- Ag<sub>2</sub>MgGeO<sub>4</sub> (Pc, monoclinic): HSE06 calculated minimum direct band gap 2.31 eV